V5B2C [I4/mcm], Ti substituting for V (8-fold site), 5% Ti
functional: DFT (LDA)
average DOS within approximately ±0.4 eV of the Fermi level: 0.553 states/eV per atom

O3 Sc1 V1 (11-20) surface [R-3], d<sub>slab</sub> = 10.3 Å
functional: DFT-r2SCAN
net magnetization: 0.40 μB per atom

N2 Nb1 Ta1 [P3m1], Ti<sub>Nb</sub> (site 4 of 4), 25% Ti-doped
functional: HISS
average DOS within approximately ±0.4 eV of the Fermi level: 0.152 states/eV per atom

Hf3 S3 Se5 Ti1 [Pm]
functional: TM
calculated bandgap energy: 0.30 eV

Ba1 Ga1 [I4/mmm], Sn<sub>Ga</sub>, 25% Sn-doped
functional: DFT-r2SCAN
lattice parameter a: 7.568 angstrom
c lattice constant: 9.361 angstrom
⟨d<sub>NN</sub>⟩ (dopant site, 2-fold coordination): 2.820 angstrom
relative change in mean atomic volume: 4.283 %

Sc2 Zn1 (1 0 0) surface [Pnma], d<sub>slab</sub> = 12.3 Å
functional: DFT-HSE06
remark: doubtful: it includes the strain energy of another functional's geometry
E<sub>surf</sub>: 1.60 J/m²

As1 Fr2 P2 [Fmmm], v<sub>Fr</sub><sup>×</sup> (8-fold site), 30-atom host supercell, chemical potentials taken from the elemental phases
functional: vdW-DF2
remark: doubtful: it includes the strain energy of another functional's geometry
formation enthalpy: 1.46 eV

Co3 Fe4 [R-3m]
functional: DFT (LDA)
remark: doubtful: it includes the strain energy of another functional's geometry
E<sub>form</sub>: 0.09 eV/atom

CaLa3Fe4O12 [Pm], neutral O vacancy (site 1 of 8), 40-atom cell
functional: r2SCAN+rVV10
average DOS within approximately ±0.4 eV of the Fermi level: 0.241 states/eV per atom
spin polarization ratio near the Fermi energy: -21.23 %
total spin moment m<sub>s</sub> of the cell: 37.31 μ_B
maximum local spin moment: 3.949 μ_B

Co3Zn [P4/mmm], (110) surface, 8.9 Å film
functional: DFT-r2SCAN
net magnetization: 1.31 μB per atom

fluorite-type NiSi<sub>2</sub>, Re<sub>Si</sub>, on 1 of 32 sublattice sites
functional: AM05
remark: doubtful: it includes the strain energy of another functional's geometry
substitution energy E<sub>sub</sub>: 1.15 eV

Bi1 La1 O3 (0 1 0) surface [P2<sub>1</sub>/c], d<sub>slab</sub> = 9.5 Å
functional: DFT-PBEsol
average nearest-neighbor distance ⟨d<sub>NN</sub>⟩: 2.253 angstrom
vertical distance between the film's topmost and bottommost nuclei: 7.358 angstrom
closest atom–atom distance: 2.094 angstrom

VCu2 [I4/mmm], (110) surface, 8.8 Å film
functional: AM05
remark: doubtful: it includes the strain energy of another functional's geometry
E<sub>surf</sub>: 2.47 J/m²

TaMo3W2Al2 [I4mm]
functional: optB88-vdW
cell volume per atom: 16.0 Å3/atom

YbPt3 [Pm-3m], Fe substituting for Pt, 1 in 24
functional: DFT-PBEsol
maximum local spin moment: 3.122 μ_B

Ag2 Cu3 Pt1 (11-20) surface [R3m], d<sub>slab</sub> = 8.1 Å
functional: DFT-PBEsol
workfunction: 4.57 eV

Ga1 Ni2 Y2 (0 1 0) surface [Immm], d<sub>slab</sub> = 7.9 Å
functional: PET-OMat-S (machine-learned potential)
E<sub>surf</sub>: 1.29 J/m²

Ge1 Ru2 Sn1 [P4/mmm]
functional: DFT-r2SCAN
average DOS within approximately ±0.2 eV of the Fermi level: 0.206 states/eV per atom
mean carrier speed at the Fermi energy: 6.365 10⁵ m/s

As5 In8 P3 [R3m], v<sub>As</sub><sup>×</sup> (site 5 of 5), 48-site supercell
functional: DFT (LDA)
remark: doubtful
total spin moment m<sub>s</sub> of the cell: 0.339 μ_B
maximum local spin moment: 0.039 μ_B

Ag1 Ba1 Pd1 Zn1 (11-20) surface [R3m], d<sub>slab</sub> = 11.2 Å
functional: rev-vdW-DF2
average DOS within approximately ±0.2 eV of the Fermi level: 0.480 states/eV per atom

Ni1 Pt1 Si2 Ti2 [R3m], Nb<sub>Ti</sub> (10-fold site), on 1 of 8 sublattice sites
functional: DFT-HSE06
remark: doubtful: it includes the strain energy of another functional's geometry
substitution energy E<sub>sub</sub>: 1.31 eV

Zr4Ta3Nb4VN4 [I4mm]
functional: PBEsol+DMFT
calculated bandgap energy: 0.00 eV

S2 Te1 Tl2 (1 1 0) surface [Cmc2<sub>1</sub>], d<sub>slab</sub> = 17.8 Å
functional: DFT-r2SCAN
average nearest-neighbor distance ⟨d<sub>NN</sub>⟩: 2.690 angstrom
vertical distance between the film's topmost and bottommost nuclei: 18.36 angstrom
closest atom–atom distance: 2.387 angstrom

Pt3 V1 (0 0 1) surface [P2<sub>1</sub>/m], d<sub>slab</sub> = 8.9 Å
functional: r2SCAN+rVV10
remark: doubtful
average DOS within approximately ±0.2 eV of the Fermi level: 0.876 states/eV per atom
spin polarization ratio near the Fermi energy: 21.41 %
maximum local spin moment: 1.583 μ_B